{"compound": "antiferrodistortive TiSrO3", "system": "missing O atom next to substitutional Mg on the Ti site (v_O–Mg_Ti), charge +1, spin 1/2, on the O site with 4 Sr and 2 Ti at a mean 2.49 Å, about C1 symmetry, nucleus: Sr with 11 O at 2.60 to 2.84 Å, 2.6 Å from the atom with the most spin", "method": "DD-PBE0 on HSE06 geometries", "remark": "this charge is never the stable one; some of the distortion may be the host's own; the isotropic part lacks core polarization", "isotropic ⁸⁷Sr hyperfine coupling a [MHz]": 5.12, "axial ⁸⁷Sr hyperfine coupling b (A∥ = a + 2b) [MHz]": -0.34}
{"compound": "A-La2O3", "system": "substitutional Sr on the La site next to substitutional Hf on the La site (Sr_La–Hf_La), charge +1, spin 1/2, about C1 symmetry, nucleus: Sr with 6 O at 2.41 to 2.76 Å, part of the defect, 5.46 Å from the atom with the most spin", "method": "r2SCAN on HSE06 geometries", "remark": "a lower, rearranged state exists; the isotropic part lacks core polarization", "isotropic ⁸⁷Sr hyperfine coupling a [MHz]": 0.28, "axial ⁸⁷Sr hyperfine coupling b (A∥ = a + 2b) [MHz]": -0.03}